dicobalt hexacarbonyl tert-butylacetylene adsorbed on bare TiN(111), ending in Ti, coverage 0.68 per nm², intact / vdW-DF2 (remark: partly dissociated, with a bond stretched by over 18%; at best metastable, as a reacted form is lower in r2SCAN+rVV10) / shortest adsorbate–surface Co–Ti distance: 2.63 Å